Crystal & Space group & Method & Calculated bandgap [eV] \\
\hline
Y3Ni6Ge2 & Im-3m & DFT (r2SCAN) & 0.00 \\